Within DD-r2SCAN, the Si self-interstitial (Siᵢ) in α-quartz SiO₂ [P3₂21, No. 154] (total magnetization (μB): 0 for q = +2, 1 for q = +1, metastable minimum for q = +2) (remark: one vibration describes it poorly; such values missed their lab check) is found to have a Huang Rhys factor (charge +2, from the geometry of charge +1) of 70, an effective phonon energy (charge +2, along the +2/+1 configuration coordinate) of 34 meV, a Huang Rhys factor (charge +1, from the geometry of charge +2) of 120, an effective phonon energy (charge +1, along the +2/+1 configuration coordinate) of 20 meV and an emission width at 0 K (hole capture at charge +1) of 0.54 eV. Within DD-r2SCAN, a Hf vacancy (VHf) in HfO₂ [Pca2₁, No. 29] (total magnetization (μB): 0 for q = -2, 1 for q = -3, metastable minimum for q = -3) (remark: a lower electronic state was found; one charge is never the lowest (negative U); one vibration describes it poorly; from an extrapolated curve; such values missed their lab check) is found to have a Huang Rhys factor (charge -3, from the geometry of charge -2) of 99.